InAgTe2 [R3m, #160] by GGA-PBE => density of states within about 0.4 eV of the Fermi energy 0.221 states/eV per atom